Calculated properties

| Compound | System | Theory | Result |
|---|---|---|---|
| gaseous ZrF4(AsH3)⁻ | doublet, anion of: (arsine)tetrafluorozirconium | ωB97X-D3(BJ) | minimum center–ligand bond length r(Zr–F) 1.969 Å; maximum Zr–F distance (central atom to ligand) 1.989 Å; R_Zr–As 2.817 Å; smallest ∠(As–Zr–F) 80 deg; maximum As–Zr–F valence angle 145 deg; smallest angle subtended at zirconium by two bonded fluorine atoms 94 deg |
| gaseous ZrF4(OH2) | - | PBE0-D3(BJ) | min. d(Zr-F) (central atom–ligand) 1.898 Å; maximum Zr-F distance between the central atom and its ligands 1.918 Å; r(Zr-O) between the central atom and the ligand 2.394 Å; IAO charge on the central Zr 1.94 e; QTAIM atomic charge q(Zr) at the central atom 2.80 e |